Ba₂SnTiO₆ (#123) (P4/mmm before relaxation) was studied in PBE, where its formation energy equals -2.61 eV per atom.
Within r²SCAN, MgZnSn₄O₁₀ (#38) is found to have a lowest zone-center optical phonon frequency (negative if imaginary) of 77.52 1/cm.